DFT results

| Compound | System | Method | Remark | Adsorption energy before reaction (negative if bound) [eV] | Reaction energy (from the separated reactants to the product) [eV] |
|---|---|---|---|---|---|
| (111) surface of silicon with every outermost atom terminated by a single hydrogen atom | etch step (*Si)3SiCl + H2O(g) → (*Si)2SiCl(OH) + *SiH (H2O breaking the Si-Si back bond), simulation cell of 1.15 nm² | HSE06-D3(BJ)//r²SCAN+rVV10 | not checked against measurements | -0.15 | 0.22 |